Simulation summary

SrHgAs (P-6m2), on the lattice of SrAuAs by LDA → density of states within about 0.2 eV of the Fermi level 0.535 states/eV per atom, mean Fermi velocity 5.337 10⁵ m/s
Ag<sub>3</sub>Ga<sub>2</sub> (P-3m1) by r²SCAN → density of states within about 0.2 eV of the Fermi level 0.264 states/eV per atom
1T-TiSeS by r2SCAN+rVV10+SOC → density of states within about 0.2 eV of the Fermi level 0.179 states/eV per atom
CaCu<sub>6</sub>As<sub>2</sub> (P4/mmm) by r²SCAN → density of states within about 0.2 eV of the Fermi level 0.300 states/eV per atom
Ca2ZnSn2 (C2/m) by rVV10 → density of states within about 0.2 eV of the Fermi level 0.306 states/eV per atom
Ni<sub>4</sub>Rh (I4/m) by LDA → density of states within about 0.2 eV of the Fermi level 1.647 states/eV per atom, spin polarisation near the Fermi level -34.05 %, largest spin moment on one atom 0.655 μB
AgCuSeO4 (I-4), on the lattice of AgCuSO4 by PBEsol → density of states within about 0.2 eV of the Fermi level 0.207 states/eV per atom
V2Rh3Pt (Cmmm), +4.5% shear strain between [010] and [001] by MS-B86bl → density of states within about 0.2 eV of the Fermi level 0.924 states/eV per atom
Cu<sub>2</sub>SnP<sub>2</sub> (P-3m1) by LAK → density of states within about 0.2 eV of the Fermi level 0.411 states/eV per atom
HfTiGe (P4/nmm) by LDA → density of states within about 0.2 eV of the Fermi level 0.813 states/eV per atom
TiMo<sub>2</sub>Si<sub>3</sub>Ge<sub>3</sub> (C2), -1.2% uniaxial strain along [010] by PBEsol → density of states within about 0.2 eV of the Fermi level 0.403 states/eV per atom, energy relative to the unstrained cell 2.113 meV/atom, uniaxial stress, positive in tension -4.074 GPa
PbSn<sub>2</sub>ZnS<sub>4</sub> (P2/m), on the lattice of PbSn2ZnSe4 by PBEsol → density of states within about 0.2 eV of the Fermi level 0.042 states/eV per atom
Fe6CN2 (P-31m), at 15 GPa by PBEsol → density of states within about 0.2 eV of the Fermi level 1.003 states/eV per atom, spin polarisation near the Fermi level -46.67 %, largest spin moment on one atom 1.250 μB
RuFe<sub>3</sub>Al<sub>4</sub> (P4/mmm) by vdW-DF2 → density of states within about 0.2 eV of the Fermi level 1.101 states/eV per atom, spin polarisation near the Fermi level -57.30 %, largest spin moment on one atom 0.716 μB
Hf<sub>6</sub>Sb<sub>2</sub>As (P-62m) by optB88-vdW → density of states within about 0.2 eV of the Fermi level 0.839 states/eV per atom
Sc<sub>4</sub>Ag<sub>2</sub>TlAl (R-3m) by BLYP → density of states within about 0.2 eV of the Fermi level 0.821 states/eV per atom
Sr<sub>3</sub>RuO<sub>6</sub> (C2/m), -1.5% uniaxial strain along [100], other dimensions held by r²SCAN → density of states within about 0.2 eV of the Fermi level 0.429 states/eV per atom, spin polarisation near the Fermi level 100 %, largest spin moment on one atom 1.437 μB, energy relative to the unstrained cell 2.224 meV/atom, uniaxial stress, positive in tension -3.016 GPa
CaMg<sub>6</sub>Lu (P-6m2) by HSE06 → density of states within about 0.2 eV of the Fermi level 0.623 states/eV per atom
RhCu<sub>6</sub> (R-3m) by LDA → density of states within about 0.2 eV of the Fermi level 0.361 states/eV per atom
CeGd<sub>2</sub>In<sub>3</sub> (P4/mmm) by PBEsol → density of states within about 0.2 eV of the Fermi level 1.536 states/eV per atom, spin polarisation near the Fermi level 44.07 %, largest spin moment on one atom 6.955 μB, shear modulus (Hill average) 30.62 GPa, Young's modulus (Hill average) 77.89 GPa, elastic constant C11 67.57 GPa
NiRuCu3 (Imm2), +1.12% shear strain between [010] and [100] by PBEsol → density of states within about 0.2 eV of the Fermi level 0.921 states/eV per atom, energy relative to the unstrained cell 0.589 meV/atom, shear stress 1.449 GPa
Ti<sub>3</sub>Ni<sub>3</sub>Si<sub>2</sub>Ge (P-6), on the lattice of Ti3Pd3Si2Ge by PBEsol → density of states within about 0.2 eV of the Fermi level 0.715 states/eV per atom
Mn<sub>2</sub>Ga<sub>2</sub>Si (P-3m1), -1% biaxial strain in the (0001) plane by MGGAC → density of states within about 0.2 eV of the Fermi level 0.435 states/eV per atom, spin polarisation near the Fermi level -31.48 %, largest spin moment on one atom 2.484 μB
NbRuN (P4/nmm) by PBEsol → density of states within about 0.2 eV of the Fermi level 0.709 states/eV per atom, shear modulus (Hill average) 154.7 GPa, Young's modulus (Hill average) 397.6 GPa, elastic constant C11 508.0 GPa, elastic constant C12 281.8 GPa, elastic constant C13 191.3 GPa
Hg<sub>2</sub>SnS<sub>2</sub>Te (I4/mmm), at 3 GPa by HSE06 → density of states within about 0.2 eV of the Fermi level 0.210 states/eV per atom
PtAl5 (P-3m1) by r²SCAN → density of states within about 0.2 eV of the Fermi level 0.352 states/eV per atom
Sc3NiGa3Ge2 (P-62m) by WC → density of states within about 0.2 eV of the Fermi level 0.527 states/eV per atom
ScHfYTi<sub>5</sub> (Amm2), on the lattice of ScHfZrTi5 by r²SCAN → density of states within about 0.2 eV of the Fermi level 0.831 states/eV per atom
ScNbCoSi2 (C2/m) by PBEsol → density of states within about 0.2 eV of the Fermi level 0.716 states/eV per atom
Si5C3 (P-4m2), at 6 GPa by HSE06 (remark: doubtful) → density of states within about 0.2 eV of the Fermi level 0.160 states/eV per atom
ThCuPO (P4/nmm), -2% biaxial strain in the (110) plane by HSE06 → density of states within about 0.2 eV of the Fermi level 0.019 states/eV per atom
CaPdSn<sub>2</sub> (Cmcm), at 6 GPa by PBEsol → density of states within about 0.2 eV of the Fermi level 0.320 states/eV per atom